{"formula": "Cu₂Ba₂KRb₃", "sg": "P3, #143", "xc": "r²SCAN", "ΔHf [eV atom⁻¹]": -0.01}
{"formula": "BiAl₅Sb₄", "sg": "R3m, #160", "xc": "HSE06+D3", "ΔHf [eV atom⁻¹]": -0.12}
{"formula": "Sn3GeS4", "sg": "R3", "xc": "r2SCANh", "ΔHf [eV atom⁻¹]": -0.41}
{"formula": "Zn₃CuNi₅", "sg": "I4mm, #107", "xc": "r²SCAN", "ΔHf [eV atom⁻¹]": -0.13}